DFT results

Formula	Symmetry	System	Method	Remark	Result
cubic C	Fd-3m	Mg–H complex (Mg_C–H_i), charge 0, spin 1/2, about Cs symmetry, nucleus: C with 4 C at 1.52 to 1.55 Å, 2.27 Å from the atom with the most spin, mean of 4 alike	HSE	-	A_iso(¹³C) 21.6 MHz; b(¹³C) (where A∥ = a + 2b) 3.95 MHz; spin density integrated over the atom's Voronoi cell 0.028 electrons; site-projected net spin of s character (PAW sphere) 0.004 electrons; net p-electron spin within the atom's projector augmented-wave sphere 0.019 electrons
4H-SiC	P6_3mc	Pd-for-Si substitution (PdSi), 4H polytype, charge -2, spin 1, on the hexagonal site of Si, about C3v symmetry, nucleus: C with 3 Si at 1.81 to 1.83 Å and 1 Pd at 2.09 Å, 2.09 Å from the atom with the most spin, mean of 3 alike	DD-PBE0 on HSE06 geometries	the ground state is unsure	A_iso(¹³C) 16.0 MHz; b(¹³C) (where A∥ = a + 2b) 10.0 MHz; spin density integrated over the atom's Voronoi cell 0.236 electrons
baddeleyite (ZrO2)	-	Al–C complex (AlZr–CO), charge 0, spin 1/2, on the O site with 3 Zr at a mean 2.09 Å, about C1 symmetry, nucleus: C with 1 O at 1.45 Å, 1 Al at 1.95 Å and 2 Zr at 2.22 to 2.78 Å, part of the defect and with the most spin	HSE	this charge is never the stable one	A_iso(¹³C) 83.9 MHz; b(¹³C) (where A∥ = a + 2b) 65.6 MHz; spin density integrated over the atom's Voronoi cell 0.726 electrons; site-projected net spin of s character (PAW sphere) 0.024 electrons; net p-electron spin within the atom's projector augmented-wave sphere 0.358 electrons
cubic BN	-	C–O complex (CB–ON), charge +1, spin 1/2, about C3v symmetry, nucleus: C with 3 N at 1.44 Å, part of the defect and with the most spin	HSE	-	A_iso(¹³C) 207 MHz; b(¹³C) (where A∥ = a + 2b) 86.4 MHz; spin density integrated over the atom's Voronoi cell 0.687 electrons; site-projected net spin of s character (PAW sphere) 0.044 electrons; net p-electron spin within the atom's projector augmented-wave sphere 0.453 electrons